Calculated properties

## CsInRuH6 [P312]
PBEsol+DMFT results
largest long-lived d-shell local moment in the paramagnetic state: 0.000 Bohr magnetons
largest equal-time local magnetic moment of any d shell: 1.293 Bohr magnetons

## A15 Cr3Si, biaxially strained by -2% in the (111) plane
PBEsol+DMFT results
largest long-lived d-shell local moment in the paramagnetic state: 0.124 Bohr magnetons
largest equal-time local magnetic moment of any d shell: 1.903 Bohr magnetons
ratio of the quasiparticle effective mass to the band mass: 1.226

## orthorhombic AuCo2Fe2Ti [Imm2], biaxially strained by -1% in the (001) plane
PBEsol+DMFT results
largest long-lived d-shell local moment in the paramagnetic state: 1.779 Bohr magnetons
largest equal-time local magnetic moment of any d shell: 2.333 Bohr magnetons

## cubic Nb [Im-3m], biaxially strained by +1% in the (001) plane
PBEsol+DMFT results
largest long-lived d-shell local moment in the paramagnetic state: 0.160 Bohr magnetons
largest equal-time local magnetic moment of any d shell: 1.745 Bohr magnetons
ratio of the quasiparticle effective mass to the band mass: 1.127